Simulation summary

interstitial H in a stack of orthorhombic Hf0.5Zr0.5O2 between TiN(111) electrodes with 5.6 more O per nm², 2.2 Å from the outermost electrode layer at interface 2, areal density 6.3×10¹³ cm⁻²; r2SCAN (remark: one site in one model; the oxide holds a little charge at the Fermi level; only its sign was checked against measurements); shift of the metal/oxide barrier for electrons (positive toward higher effective work function): 0.09 eV
Si on Hf's site in a stack of monoclinic HfO2(001) between TaN(001) electrodes, 2.5 Å from the electrode's outer plane at interface 1, at a site bonded to 1 N + 6 O, 7.5×10¹³ per cm²; HSE06 (remark: one site in one model; includes a wider rearrangement of the stack; only its sign was checked against measurements); shift of the metal/oxide barrier for electrons (positive toward higher effective work function): 0.09 eV